Calculated properties

1. Sc3CoCu2 in P4/mmm, (101) surface, 9.0 Å film: r²SCAN work function 3.46 eV
2. RuPtAl4 in #166, Hg substituting for Al (4-fold site), site fraction 1/16: DFT-LDA density of states within about 0.4 eV of the Fermi level 0.419 states/eV per atom